First-principles data

1. Ba2MgCoCr2F14 (C2/c): Boltzmann equation in r2SCAN+U (remark: without scattering by spins) lattice thermal conductivity anisotropy κ_max/κ_min at 300 K (r2SCAN+U) 1.48, lowest directional κL at 300 K (r²SCAN+U) 0.79 W/(m·K), orientation-averaged phonon thermal conductivity at T = 300 K from r²SCAN+U Boltzmann transport calculations 1.03 W/(m·K)
2. SrW2O6 (C2/m): Boltzmann equation in r2SCAN+U (remark: without scattering by spins) lattice thermal conductivity anisotropy κ_max/κ_min at 300 K (r2SCAN+U) 1.93, lowest directional κL at 300 K (r²SCAN+U) 3.01 W/(m·K), orientation-averaged phonon thermal conductivity at T = 300 K from r²SCAN+U Boltzmann transport calculations 4.69 W/(m·K)
3. wolframite-type NiMoO4: Boltzmann equation in r2SCAN+U (remark: without scattering by spins) lattice thermal conductivity anisotropy κ_max/κ_min at 300 K (r2SCAN+U) 1.91, lowest directional κL at 300 K (r²SCAN+U) 6.18 W/(m·K), orientation-averaged phonon thermal conductivity at T = 300 K from r²SCAN+U Boltzmann transport calculations 8.48 W/(m·K)
4. Na4CuO3 (Cc): Boltzmann equation in r2SCAN+U (remark: without scattering by spins) lattice thermal conductivity anisotropy κ_max/κ_min at 300 K (r2SCAN+U) 1.22, lowest directional κL at 300 K (r²SCAN+U) 1.03 W/(m·K), orientation-averaged phonon thermal conductivity at T = 300 K from r²SCAN+U Boltzmann transport calculations 1.14 W/(m·K)
5. BiNiO4 (I41md): Boltzmann equation in r2SCAN+U (remark: without scattering by spins) lattice thermal conductivity anisotropy κ_max/κ_min at 300 K (r2SCAN+U) 1.56, lowest directional κL at 300 K (r²SCAN+U) 6.53 W/(m·K), orientation-averaged phonon thermal conductivity at T = 300 K from r²SCAN+U Boltzmann transport calculations 7.74 W/(m·K)
6. Sr2Mn(CO3)F5 (P21/c): Boltzmann equation in r2SCAN+U (remark: without scattering by spins) lattice thermal conductivity anisotropy κ_max/κ_min at 300 K (r2SCAN+U) 1.21, lowest directional κL at 300 K (r²SCAN+U) 1.00 W/(m·K), orientation-averaged phonon thermal conductivity at T = 300 K from r²SCAN+U Boltzmann transport calculations 1.08 W/(m·K)
7. BiFeO4 (I41md): Boltzmann equation in r2SCAN+U (remark: without scattering by spins) lattice thermal conductivity anisotropy κ_max/κ_min at 300 K (r2SCAN+U) 1.23, lowest directional κL at 300 K (r²SCAN+U) 10.45 W/(m·K), orientation-averaged phonon thermal conductivity at T = 300 K from r²SCAN+U Boltzmann transport calculations 11.23 W/(m·K)
8. FeSO4 (Pnma): Boltzmann equation in r2SCAN+U (remark: without scattering by spins) lattice thermal conductivity anisotropy κ_max/κ_min at 300 K (r2SCAN+U) 1.25, lowest directional κL at 300 K (r²SCAN+U) 2.32 W/(m·K), orientation-averaged phonon thermal conductivity at T = 300 K from r²SCAN+U Boltzmann transport calculations 2.51 W/(m·K)
9. monoclinic Gd2MoO6: Boltzmann equation in r2SCAN+U (remark: without scattering by spins) lattice thermal conductivity anisotropy κ_max/κ_min at 300 K (r2SCAN+U) 1.41, lowest directional κL at 300 K (r²SCAN+U) 2.33 W/(m·K), orientation-averaged phonon thermal conductivity at T = 300 K from r²SCAN+U Boltzmann transport calculations 2.70 W/(m·K)
10. perovskite YCrO3: Boltzmann equation in r2SCAN+U (remark: without scattering by spins) lattice thermal conductivity anisotropy κ_max/κ_min at 300 K (r2SCAN+U) 1.02, lowest directional κL at 300 K (r²SCAN+U) 9.52 W/(m·K), orientation-averaged phonon thermal conductivity at T = 300 K from r²SCAN+U Boltzmann transport calculations 9.60 W/(m·K)
11. double perovskite Sr2CuTeO6: Boltzmann equation in r2SCAN+U (remark: without scattering by spins) lattice thermal conductivity anisotropy κ_max/κ_min at 300 K (r2SCAN+U) 1.27, lowest directional κL at 300 K (r²SCAN+U) 2.44 W/(m·K), orientation-averaged phonon thermal conductivity at T = 300 K from r²SCAN+U Boltzmann transport calculations 2.88 W/(m·K)
12. Ca2NiWO6 (P21/c): Boltzmann equation in r2SCAN+U (remark: without scattering by spins) lattice thermal conductivity anisotropy κ_max/κ_min at 300 K (r2SCAN+U) 1.2, lowest directional κL at 300 K (r²SCAN+U) 4.67 W/(m·K), orientation-averaged phonon thermal conductivity at T = 300 K from r²SCAN+U Boltzmann transport calculations 5.10 W/(m·K)
13. VO (Pmmn): Boltzmann equation in r2SCAN+U (remark: without scattering by spins) lattice thermal conductivity anisotropy κ_max/κ_min at 300 K (r2SCAN+U) 1.32, lowest directional κL at 300 K (r²SCAN+U) 55.59 W/(m·K), orientation-averaged phonon thermal conductivity at T = 300 K from r²SCAN+U Boltzmann transport calculations 63.84 W/(m·K)
14. Sr2Ni(SeO3)3 (P-1): Boltzmann equation in r2SCAN+U (remark: without scattering by spins) lattice thermal conductivity anisotropy κ_max/κ_min at 300 K (r2SCAN+U) 1.27, lowest directional κL at 300 K (r²SCAN+U) 1.10 W/(m·K), orientation-averaged phonon thermal conductivity at T = 300 K from r²SCAN+U Boltzmann transport calculations 1.23 W/(m·K)